Calculated properties

With r2SCAN with HSE06 band edges, we obtain for substitutional Gd on the Cd site in CdMg<sub>5</sub>S<sub>6</sub> (C2/m, monoclinic) (remark: further charges may be stable; 4f levels left out) a transition level above valence band (+1/0) of 3.05 eV and a transition level below conduction band (+1/0) of 0.02 eV.